{"formula": "hexagonal Zr5GaSb3", "sg": "P63/mcm, #193", "xc": "r²SCAN", "formation energy from the elements [eV atom⁻¹]": -0.87}
{"formula": "monoclinic Bi2OF4", "sg": "C2/c, #15", "xc": "r²SCAN", "formation energy from the elements [eV atom⁻¹]": -2.35}
{"formula": "Mg3ZnS4", "sg": "P-43m", "xc": "r²SCAN", "formation energy from the elements [eV atom⁻¹]": -1.48}
{"formula": "PuB2C", "sg": "R-3m", "xc": "r²SCAN", "formation energy from the elements [eV atom⁻¹]": -0.52}